First-principles data

- MgV6O5F19 (P1): r²SCAN+U+rVV10 shifted to the HSE06 gap zero-frequency electronic refractive index 1.82, electronic dielectric constant 3.33, index of refraction at 589 nm 1.91, zero-frequency electronic birefringence Δn(0) 0.146, double refraction for 589 nm light 0.201, threshold energy for direct absorption of 1 per micrometer 2.41 eV
- Eu2GeI6 (P-31m): r²SCAN+rVV10 shifted to the HSE06 gap zero-frequency electronic refractive index 2.07, electronic dielectric constant 4.28, index of refraction at 589 nm 2.15, zero-frequency electronic birefringence Δn(0) 0.064, double refraction for 589 nm light 0.088, Abbe number V_d 16
- TlZnInS3 (P2_1/m, monoclinic): r²SCAN+rVV10 shifted to the HSE06 gap zero-frequency electronic refractive index 2.61, electronic dielectric constant 6.80, index of refraction at 589 nm 2.83, zero-frequency electronic birefringence Δn(0) 0.119, double refraction for 589 nm light 0.202, threshold energy for direct absorption of 1 per micrometer 2.66 eV
- Li2Ba2Pb7(P4O13)2(P2O7)2 (P-1, triclinic): r²SCAN shifted to the HSE06 gap + spin-orbit coupling zero-frequency electronic refractive index 1.80, electronic dielectric constant 3.24, index of refraction at 589 nm 1.83, zero-frequency electronic birefringence Δn(0) 0.015, double refraction for 589 nm light 0.017, Abbe number V_d 38
- Nd4MnOSe6 (P6_3mc, hexagonal): r²SCAN shifted to the HSE06 gap zero-frequency electronic refractive index 2.71, electronic dielectric constant 7.36, index of refraction at 589 nm 2.93, zero-frequency electronic birefringence Δn(0) 0.058, double refraction for 589 nm light 0.082, Abbe number V_d 9.0
- Sr3Co2O4Cl2 (I4/mmm, tetragonal): r²SCAN+U shifted to the HSE06 gap zero-frequency electronic refractive index 1.96, electronic dielectric constant 3.84, index of refraction at 589 nm 2.02, zero-frequency electronic birefringence Δn(0) 0.031, double refraction for 589 nm light 0.040, Abbe number V_d 21
- SrAl2As2 (P2/m, monoclinic): r²SCAN shifted to the HSE06 gap zero-frequency electronic refractive index 3.09, electronic dielectric constant 9.53, index of refraction at 589 nm 3.66, zero-frequency electronic birefringence Δn(0) 0.032, double refraction for 589 nm light 0.225, threshold energy for direct absorption of 1 per micrometer 1.94 eV
- K2MgHfS4 (P2/m, monoclinic): r²SCAN shifted to the HSE06 gap zero-frequency electronic refractive index 2.25, electronic dielectric constant 5.08, index of refraction at 589 nm 2.41, zero-frequency electronic birefringence Δn(0) 0.149, double refraction for 589 nm light 0.259, threshold energy for direct absorption of 1 per micrometer 2.40 eV
- K2BePo2 (Ibam, orthorhombic): r²SCAN+rVV10 shifted to the HSE06 gap zero-frequency electronic refractive index 2.34, electronic dielectric constant 5.49, index of refraction at 589 nm 2.57, zero-frequency electronic birefringence Δn(0) 0.135, double refraction for 589 nm light 0.165, threshold energy for direct absorption of 1 per micrometer 2.52 eV
- C38H28N2O8 (P-1): r²SCAN+rVV10 shifted to the HSE06 gap zero-frequency electronic refractive index 1.79, electronic dielectric constant 3.20, index of refraction at 589 nm 1.85, zero-frequency electronic birefringence Δn(0) 0.208, double refraction for 589 nm light 0.237, Abbe number V_d 19
- Ba4ZrO6 (R-3c): r²SCAN shifted to the HSE06 gap zero-frequency electronic refractive index 1.97, electronic dielectric constant 3.88, index of refraction at 589 nm 2.01, zero-frequency electronic birefringence Δn(0) 0.033, double refraction for 589 nm light 0.036, Abbe number V_d 33
- LiCrSi2O6 (P21/c): r²SCAN+U shifted to the HSE06 gap zero-frequency electronic refractive index 1.73, electronic dielectric constant 3.00, index of refraction at 589 nm 1.75, zero-frequency electronic birefringence Δn(0) 0.008, double refraction for 589 nm light 0.010, Abbe number V_d 54
- CaVP2O7 (P2_1/c, monoclinic): r²SCAN+U shifted to the HSE06 gap zero-frequency electronic refractive index 1.68, electronic dielectric constant 2.83, index of refraction at 589 nm 1.70, zero-frequency electronic birefringence Δn(0) 0.027, double refraction for 589 nm light 0.029, Abbe number V_d 63
- NaAgV2O4F4 (P2/c): r²SCAN shifted to the HSE06 gap zero-frequency electronic refractive index 2.11, electronic dielectric constant 4.45, index of refraction at 589 nm 2.26, zero-frequency electronic birefringence Δn(0) 0.187, double refraction for 589 nm light 0.262, Abbe number V_d 8.2
- C7H8ClNO3S (Cc): r²SCAN+rVV10 shifted to the HSE06 gap zero-frequency electronic refractive index 1.76, electronic dielectric constant 3.09, index of refraction at 589 nm 1.80, zero-frequency electronic birefringence Δn(0) 0.228, double refraction for 589 nm light 0.257, Abbe number V_d 28
- CsSrPuBr6 (P-31c, trigonal): r²SCAN+rVV10 shifted to the HSE06 gap zero-frequency electronic refractive index 1.63, electronic dielectric constant 2.65, index of refraction at 589 nm 1.65, zero-frequency electronic birefringence Δn(0) 0.011, double refraction for 589 nm light 0.012, Abbe number V_d 46
- Tl2CrPu3O12 (C2/m, monoclinic): r²SCAN shifted to the HSE06 gap zero-frequency electronic refractive index 2.46, electronic dielectric constant 6.06, index of refraction at 589 nm 3.08, zero-frequency electronic birefringence Δn(0) 0.164, double refraction for 589 nm light 0.499, threshold energy for direct absorption of 1 per micrometer 2.05 eV
- C4H10N4Si (P2_1, monoclinic): r²SCAN+rVV10 shifted to the HSE06 gap zero-frequency electronic refractive index 1.59, electronic dielectric constant 2.52, index of refraction at 589 nm 1.60, zero-frequency electronic birefringence Δn(0) 0.144, double refraction for 589 nm light 0.153, Abbe number V_d 52
- Rb2LuScS4 (P-3m1, trigonal): r²SCAN+rVV10 shifted to the HSE06 gap zero-frequency electronic refractive index 2.19, electronic dielectric constant 4.82, index of refraction at 589 nm 2.29, zero-frequency electronic birefringence Δn(0) 0.095, double refraction for 589 nm light 0.121, Abbe number V_d 16
- SrMo3(BO3)4 (P1, triclinic): r²SCAN+U shifted to the HSE06 gap zero-frequency electronic refractive index 1.99, electronic dielectric constant 3.95, index of refraction at 589 nm 1.97, zero-frequency electronic birefringence Δn(0) 0.101, double refraction for 589 nm light 0.166, threshold energy for direct absorption of 1 per micrometer 1.25 eV
- Sb2O2(Se2O5)(SeO3)2 (Pc, monoclinic): r²SCAN shifted to the HSE06 gap zero-frequency electronic refractive index 1.94, electronic dielectric constant 3.78, index of refraction at 589 nm 1.99, zero-frequency electronic birefringence Δn(0) 0.062, double refraction for 589 nm light 0.071, Abbe number V_d 27
- C9H14N4O (P-1, triclinic): r²SCAN+rVV10 shifted to the HSE06 gap zero-frequency electronic refractive index 1.66, electronic dielectric constant 2.76, index of refraction at 589 nm 1.68, zero-frequency electronic birefringence Δn(0) 0.160, double refraction for 589 nm light 0.171, Abbe number V_d 51
- Fe2Cr3O12 (P2_1/c, monoclinic): r²SCAN+U shifted to the HSE06 gap zero-frequency electronic refractive index 2.23, electronic dielectric constant 4.97, index of refraction at 589 nm 2.39, zero-frequency electronic birefringence Δn(0) 0.027, double refraction for 589 nm light 0.037, Abbe number V_d 9.3
- ordered Na0.2Li0.8I (I4/mmm, tetragonal): r²SCAN shifted to the HSE06 gap + spin-orbit coupling zero-frequency electronic refractive index 1.98, electronic dielectric constant 3.92, index of refraction at 589 nm 2.04, zero-frequency electronic birefringence Δn(0) 0.001, double refraction for 589 nm light 0.001, Abbe number V_d 24
- C10H12AgN7O3 (P-1, triclinic): r²SCAN+rVV10 shifted to the HSE06 gap zero-frequency electronic refractive index 1.76, electronic dielectric constant 3.11, index of refraction at 589 nm 1.80, zero-frequency electronic birefringence Δn(0) 0.133, double refraction for 589 nm light 0.144, Abbe number V_d 25
- EuNpO3 (Pnma, orthorhombic): r²SCAN shifted to the HSE06 gap zero-frequency electronic refractive index 2.52, electronic dielectric constant 6.35, index of refraction at 589 nm 2.80, zero-frequency electronic birefringence Δn(0) 0.045, double refraction for 589 nm light 0.163, threshold energy for direct absorption of 1 per micrometer 1.62 eV
- K6Tl2Sb3 (C2/c, monoclinic): r²SCAN+rVV10 shifted to the HSE06 gap zero-frequency electronic refractive index 3.75, electronic dielectric constant 14.0, index of refraction at 589 nm 3.66, zero-frequency electronic birefringence Δn(0) 1.371, double refraction for 589 nm light 1.221, threshold energy for direct absorption of 1 per micrometer 0.59 eV
- NbRuAs (F-43m, cubic): r²SCAN shifted to the HSE06 gap zero-frequency electronic refractive index 4.21, electronic dielectric constant 17.7, index of refraction at 589 nm 5.22, threshold energy for direct absorption of 1 per micrometer 2.45 eV, computed offset of the absorption onset above the band gap 1.42 eV, threshold energy for direct absorption of 10 per micrometer 2.48 eV
- KAtBr4 (I4/mcm, tetragonal): r²SCAN+rVV10 shifted to the HSE06 gap zero-frequency electronic refractive index 2.20, electronic dielectric constant 4.85, index of refraction at 589 nm 2.42, zero-frequency electronic birefringence Δn(0) 0.361, double refraction for 589 nm light 0.482, Abbe number V_d 6.4
- pyrochlore Ca2Ru2O7: r²SCAN shifted to the HSE06 gap zero-frequency electronic refractive index 3.28, electronic dielectric constant 10.8, index of refraction at 589 nm 3.64, threshold energy for direct absorption of 1 per micrometer 0.91 eV, computed offset of the absorption onset above the band gap 0.07 eV, threshold energy for direct absorption of 10 per micrometer 1.54 eV
- ScTaS4 (P2/m): r²SCAN+rVV10 shifted to the HSE06 gap zero-frequency electronic refractive index 3.29, electronic dielectric constant 10.8, index of refraction at 589 nm 4.10, zero-frequency electronic birefringence Δn(0) 0.696, double refraction for 589 nm light 1.167, threshold energy for direct absorption of 1 per micrometer 0.85 eV
- BaB4O6F2 (Cc, monoclinic): r²SCAN shifted to the HSE06 gap zero-frequency electronic refractive index 1.46, electronic dielectric constant 2.12, index of refraction at 589 nm 1.46, zero-frequency electronic birefringence Δn(0) 0.069, double refraction for 589 nm light 0.072, Abbe number V_d 85